Computed values

Crystal	Case	Theory	Remark	Result
Ge–O bond-breaking reaction in aqueous HF2⁻ etching of SiGe oxide, modeled by the Ge(OH)F2-OSiH3 cluster	3 additional explicit H₂O, etchant at 1 mol L⁻¹, alternative pathway (associative) rather than the lowest found	ωB97M-V/SMD//B3LYP-D4	this method missed its lab check; rough, as a constrained structure stands in for a saddle	ΔG‡ at 25 °C (maximum rise in G from the reactants or any prior minimum) 38.7 kJ/mol
Hf–O scission reaction between HCl and a water-solvated hafnium silicate cluster (Hf(OSiH3)2(OH)-OSiH3)	3 extra explicit H2O, [preassociated etchant] = 1 M, via initial coordination of the entering group to the metal	ωB97M-V/SMD//B3LYP-D4	this method missed its lab check; the metal has fewer neighbors than in many solids, so may react far more easily than its film; the metal may hold too few waters; ωB97M-V's barriers on metals are below measured ones; forms with a further bridge, which can be much lower, were left out	ΔG‡ at 25 °C (maximum rise in G from the reactants or any prior minimum) 62.4 kJ/mol; per-bond log10 TST rate (rate in s⁻¹) for 1 M preassociated etchant at T = 25 °C 1.9
HF/H3O⁺ etching of the Si-H bond of the SiH(GeH3)2-H cluster (model for SiGe) in water	direct mechanism with no adduct intermediate, 3 additional explicit waters, preformed etchant complex at 1 mol/L	ωB97M-V/SMD//B3LYP-D4	this method missed its lab check	ΔG‡ at 25 °C (maximum rise in G from the reactants or any prior minimum) 100.6 kJ/mol; per-bond log10 TST rate (rate in s⁻¹) for 1 M preassociated etchant at T = 25 °C -4.8
Si-Ge oxidation reaction of SiF3-Ge(SiH3)3 (a molecular model of SiGe) with aqueous peroxyacetic acid	with 3 more explicit water molecules and 1 mol dm⁻³ etchant, oxidation in more than one step, not the most favourable route found	ωB97M-V/C-PCM//B3LYP-D4	this method missed its lab check; ωB97M-V's barriers for Ge and SiGe are far above those from measured etch rates	ΔG‡ at 25 °C (maximum rise in G from the reactants or any prior minimum) 59.0 kJ/mol
rupture of the Si–N linkage upon H2PO4⁻ attack on Si(NHSiH3)2(NH2)–NH2 (a molecular model of silicon nitride) in aqueous media	explicit solvation by 3 further H2O, 1 mol dm⁻³ etchant, by an associative mechanism	ωB97M-V/SMD//B3LYP-D4	this method missed its lab check; ωB97M-V's Si-N barriers are far below those from measured etch rates	ΔG‡ at 25 °C (maximum rise in G from the reactants or any prior minimum) 33.3 kJ/mol; log10 of the reaction rate per bond in 1/s from the Eyring equation at 25 °C with 1 M etchant 7.0; log k2 (Eyring, per bond, k2 in M⁻¹ s⁻¹, 25 °C, infinite dilution) 7.0
Zr–O scission reaction between HF and a water-solvated zirconium silicate cluster (ZrF3-OSi(OH)3)	3 additional explicit waters, etchant concentration 1 mol/L, via initial coordination of the entering group to the metal	r2SCAN-D4/SMD//B3LYP-D4	this method missed its lab check; the metal has fewer neighbors than in many solids, so may react far more easily than its film; the metal may hold too few waters; ωB97M-V's barriers on metals are below measured ones; forms with a further bridge, which can be much lower, were left out	ΔG‡ at 25 °C (maximum rise in G from the reactants or any prior minimum) 36.0 kJ/mol; log10 of the reaction rate per bond in 1/s from the Eyring equation at 25 °C with 1 M etchant 6.5
H3PO4 attack on a Zr(OH)3-OZr(OH)3 cluster representing ZrO2 with Zr–O bond rupture in aqueous medium	3 addl. explicit H2O, 1 M etchant, alt. path (not lowest found), ligand association at the metal first	r2SCAN-D4/SMD//B3LYP-D4	this method missed its lab check; the metal has fewer neighbors than in many solids, so may react far more easily than its film; the metal may hold too few waters; ωB97M-V's barriers on metals are below measured ones; forms with a further bridge, which can be much lower, were left out	ΔG‡ at 25 °C (maximum rise in G from the reactants or any prior minimum) 51.5 kJ/mol
hafnium–oxygen bond rupture by the combined action of HF and H3O⁺ in water for the HfF3–OSi(OH)3 cluster representing hafnium silicate	3 extra explicit H2O, [preassociated etchant] = 1 M, via initial coordination of the entering group to the metal	r2SCAN-D4/SMD//B3LYP-D4	this method missed its lab check; B3LYP-D4 and ωB97M-V disagree, so the saddle may be misplaced; the metal has fewer neighbors than in many solids, so may react far more easily than its film; the metal may hold too few waters; ωB97M-V's barriers on metals are below measured ones; forms with a further bridge, which can be much lower, were left out	ΔG‡ at 25 °C (maximum rise in G from the reactants or any prior minimum) 32.7 kJ/mol; per-bond log10 TST rate (rate in s⁻¹) for 1 M preassociated etchant at T = 25 °C 7.1
Si-Si scission by NH2O⁻(aq) (Si model cluster: SiF3-SiH3)	explicit solvation by 3 further H2O, 1 mol dm⁻³ etchant, by an associative mechanism	LC-ωPBE-D3(BJ)/SMD//B3LYP-D4	this method missed its lab check	ΔG‡ at 25 °C (maximum rise in G from the reactants or any prior minimum) 57.0 kJ/mol; log10 of the reaction rate per bond in 1/s from the Eyring equation at 25 °C with 1 M etchant 2.8
oxidation of the Si–Ge bond in the SiGe cluster model Si(GeH3)3-GeH3 by H2SO5 in aqueous solution	concerted oxidation pathway, 3 extra explicit waters, 1 mol L⁻¹ pre-associated etchant	ωB97M-V/C-PCM//B3LYP-D4	this method missed its lab check; probably too high, as this functional overestimates saddles with a long O-O bond; ωB97M-V's barriers for Ge and SiGe are far above those from measured etch rates	ΔG‡ at 25 °C (maximum rise in G from the reactants or any prior minimum) 152.6 kJ/mol; per-bond log10 TST rate (rate in s⁻¹) for 1 M preassociated etchant at T = 25 °C -13.9
Si–N bond cleavage in Si(CH3)3-NHSiH3 (a cluster model of SiCN) by aqueous F⁻ in the presence of NH4⁺	3 additional explicit water molecules, 1 M preassociated etchant, associative pathway	ωB97M-V/C-PCM//B3LYP-D4	this method missed its lab check; ωB97M-V's Si-N barriers are far below those from measured etch rates	ΔG‡ at 25 °C (maximum rise in G from the reactants or any prior minimum) 85.1 kJ/mol; per-bond log10 TST rate (rate in s⁻¹) for 1 M preassociated etchant at T = 25 °C -2.1
aqueous reaction of OH⁻ and N(CH3)4⁺ with Si(NH2)2F-N(SiH3)2 (a model cluster for Si3N4) that breaks the Si–N bond	3 additional explicit water molecules, 1 M preassociated etchant, associative pathway	ωB97M-V/SMD//B3LYP-D4	this method missed its lab check; ωB97M-V's Si-N barriers are far below those from measured etch rates	ΔG‡ at 25 °C (maximum rise in G from the reactants or any prior minimum) 54.0 kJ/mol; per-bond log10 TST rate (rate in s⁻¹) for 1 M preassociated etchant at T = 25 °C 3.3